## low-density amorphous structure of InGaZnO$_4$ at 5.24 grams per cubic centimetre, Zn atom (bonded to 4 O; 2.99 Å from the defect) at an O vacancy (charge 0; the missing O was bonded to 1 In, 1 Ga and 1 Zn; nearest metals Ga at 1.5 Å, Zn at 1.7 Å, In at 2.3 Å, Zn at 3.0 Å and Zn at 3.2 Å)
DFT (r2SCAN) results
remark: not checked against measurements; a learned potential made the glass; the structure isn't a minimum in HSE06; with the core hole its sign may differ
initial-state Zn 1s core-level binding energy shift relative to the Zn average in the defect-free film: 0.23 eV
initial-state zinc 1s core-electron binding energy minus that of the same atom without the defect: -0.03 eV

## amorphous In-Ga-Zn oxide (In:Ga:Zn = 1:3:6), Zn atom (bonded to 4 O; 3.75 Å from the defect) at an O vacancy holding one H (charge -1; as H on metal; the missing O was bonded to 1 Ga and 3 Zn; nearest metals Zn at 1.4 Å, Zn at 1.4 Å, Zn at 1.6 Å, Zn at 3.4 Å and Zn at 3.4 Å)
DFT (r2SCAN) results
remark: not checked against measurements; a learned potential made the glass; metals trap two of the electrons, and in HSE06 such forms are almost never as stable as charge +1; without the cell's charged background, about 0.2 eV higher per unit of positive charge; with the core hole its sign may differ
initial-state Zn 1s core-level binding energy shift relative to the Zn average in the defect-free film: 0.26 eV
initial-state zinc 1s core-electron binding energy minus that of the same atom without the defect: 0.13 eV

## indium zinc oxide (amorphous, 1 In per 3 Zn), Zn atom (bonded to 4 O; 3.80 Å from the defect) at interstitial H (charge +1; as a hydroxyl; nearest metals Zn at 2.1 Å, Zn at 2.4 Å, In at 2.6 Å, In at 2.7 Å and Zn at 2.7 Å)
DFT (r2SCAN) results
remark: not checked against measurements; a learned potential made the glass; includes a lasting rearrangement of the glass; without the cell's charged background, about 0.2 eV higher per unit of positive charge; with the core hole its sign may differ
initial-state Zn 1s core-level binding energy shift relative to the Zn average in the defect-free film: 0.15 eV
initial-state zinc 1s core-electron binding energy minus that of the same atom without the defect: -0.02 eV

## indium zinc oxide (amorphous, 2 In per 1 Zn), Zn atom (bonded to 4 O; 2.98 Å from the defect) at an O vacancy holding two H (charge +2; as one H on metal and a hydroxyl; the missing O was bonded to 4 In; nearest metals In at 2.1 Å, In at 2.2 Å, In at 2.7 Å, In at 3.1 Å and In at 3.5 Å)
DFT (r2SCAN) results
remark: not checked against measurements; a learned potential made the glass; without the cell's charged background, about 0.2 eV higher per unit of positive charge; with the core hole its sign may differ
initial-state Zn 1s core-level binding energy shift relative to the Zn average in the defect-free film: 0.06 eV
initial-state zinc 1s core-electron binding energy minus that of the same atom without the defect: 0.26 eV

## amorphous In-Ga-Zn oxide (In:Ga:Zn = 1:1:4), Zn atom (bonded to 4 O; 3.47 Å from the defect) at an O vacancy holding one H (charge -1; as H on metal; the missing O was bonded to 1 In and 3 Zn; nearest metals Ga at 1.5 Å, In at 1.8 Å, Zn at 2.5 Å, Zn at 2.6 Å and Zn at 3.3 Å)
DFT (r2SCAN) results
remark: not checked against measurements; a learned potential made the glass; metals trap two of the electrons, and in HSE06 such forms are almost never as stable as charge +1; without the cell's charged background, about 0.2 eV higher per unit of positive charge; with the core hole its sign may differ
initial-state Zn 1s core-level binding energy shift relative to the Zn average in the defect-free film: 0.02 eV
initial-state zinc 1s core-electron binding energy minus that of the same atom without the defect: 0.05 eV

## gallium zinc oxide (amorphous, 1 Ga per 5 Zn), Zn atom (bonded to 4 O; 3.82 Å from the defect) at an O vacancy (charge +2; the missing O was bonded to 4 Zn; nearest metals Zn at 2.3 Å, Zn at 2.7 Å, Zn at 2.8 Å, Zn at 3.4 Å and Zn at 3.7 Å)
DFT (r2SCAN) results
remark: not checked against measurements; a learned potential made the glass; without the cell's charged background, about 0.2 eV higher per unit of positive charge; with the core hole its sign may differ
initial-state Zn 1s core-level binding energy shift relative to the Zn average in the defect-free film: -0.25 eV
initial-state zinc 1s core-electron binding energy minus that of the same atom without the defect: 0.28 eV

## gallium zinc oxide (amorphous, 1 Ga per 2 Zn), Zn atom (bonded to 4 O; 3.45 Å from the defect) at an O vacancy holding one H (charge +1; as H on metal; the missing O was bonded to 2 Ga and 1 Zn; nearest metals Ga at 1.8 Å, Zn at 1.9 Å, Zn at 2.5 Å, Ga at 3.2 Å and Zn at 3.6 Å)
DFT (r2SCAN) results
remark: not checked against measurements; a learned potential made the glass; includes a lasting rearrangement of the glass; without the cell's charged background, about 0.2 eV higher per unit of positive charge; with the core hole its sign may differ
initial-state Zn 1s core-level binding energy shift relative to the Zn average in the defect-free film: 0.15 eV
initial-state zinc 1s core-electron binding energy minus that of the same atom without the defect: -0.12 eV

## In-Ga-Zn oxide (amorphous, 1:1:2 metal atomic ratio), Zn atom (bonded to 4 O; 3.47 Å from the defect) at an O vacancy holding one H (charge +1; as H on metal; the missing O was bonded to 1 In, 1 Ga and 2 Zn; nearest metals Zn at 1.9 Å, Ga at 1.9 Å, In at 2.2 Å, Zn at 2.4 Å and In at 3.4 Å)
DFT (r2SCAN) results
remark: not checked against measurements; a learned potential made the glass; without the cell's charged background, about 0.2 eV higher per unit of positive charge; with the core hole its sign may differ
initial-state Zn 1s core-level binding energy shift relative to the Zn average in the defect-free film: -0.10 eV
initial-state zinc 1s core-electron binding energy minus that of the same atom without the defect: 0.08 eV

## In-Ga-Zn oxide (amorphous, 1:2:1 metal atomic ratio), Zn atom (bonded to 5 O; 3.66 Å from the defect) at an O vacancy holding one H (charge -1; as H on metal; the missing O was bonded to 2 In and 1 Ga; nearest metals Ga at 1.6 Å, In at 1.9 Å, In at 2.3 Å, In at 3.2 Å and Zn at 3.3 Å)
DFT (r2SCAN) results
remark: not checked against measurements; a learned potential made the glass; metals trap two of the electrons, and in HSE06 such forms are almost never as stable as charge +1; without the cell's charged background, about 0.2 eV higher per unit of positive charge; with the core hole its sign may differ
initial-state Zn 1s core-level binding energy shift relative to the Zn average in the defect-free film: -0.10 eV
initial-state zinc 1s core-electron binding energy minus that of the same atom without the defect: -0.09 eV

## amorphous In-Ga-Zn oxide (In:Ga:Zn = 2:1:1), Zn atom (bonded to 5 O; 2.65 Å from the defect) at an O vacancy holding one H (charge -1; as H on metal; the missing O was bonded to 2 In and 1 Ga; nearest metals In at 1.9 Å, Ga at 2.1 Å, In at 2.3 Å, Zn at 2.7 Å and Zn at 3.2 Å)
DFT (r2SCAN) results
remark: not checked against measurements; a learned potential made the glass; it may ionize in a larger cell; metals trap two of the electrons, and in HSE06 such forms are almost never as stable as charge +1; without the cell's charged background, about 0.2 eV higher per unit of positive charge; with the core hole its sign may differ
initial-state Zn 1s core-level binding energy shift relative to the Zn average in the defect-free film: 0.15 eV
initial-state zinc 1s core-electron binding energy minus that of the same atom without the defect: -0.01 eV

## indium zinc oxide (amorphous, 1 In per 5 Zn), Zn atom (bonded to 4 O; 3.35 Å from the defect) at an O vacancy (charge 0; the missing O was bonded to 1 In and 3 Zn; nearest metals Zn at 1.6 Å, Zn at 1.7 Å, In at 2.2 Å, Zn at 2.6 Å and Zn at 3.1 Å)
DFT (r2SCAN) results
remark: not checked against measurements; a learned potential made the glass; with the core hole its sign may differ
initial-state Zn 1s core-level binding energy shift relative to the Zn average in the defect-free film: 0.69 eV
initial-state zinc 1s core-electron binding energy minus that of the same atom without the defect: 0.09 eV